Computed values

Al₃As₂InSb₂ (space group Cmm2) by PBEsol (remark: doubtful: it includes the strain energy of another functional's geometry) -> ΔE_mix vs. P4̄3m Al₃InSb₄ and P4̄3m Al₃InAs₄ 29.69 meV atom⁻¹